{"compound": "single Mo adatom on the Cu(111) surface alloy with 25 at.% Ni in the outermost layer", "method": "transition-state theory on PBEsol with r2SCAN+rVV10's prefactor", "remark": "not checked against measurements; the added element's arrangement is assumed", "hop frequency per pathway in the easiest direction at 25 °C [s⁻¹]": 1000, "hop frequency per pathway in the easiest direction at 100 °C [s⁻¹]": 69000, "hop frequency per pathway in the easiest direction at 250 °C [s⁻¹]": 8.4e+06, "hop frequency per pathway in the easiest direction at 400 °C [s⁻¹]": 1.2e+08}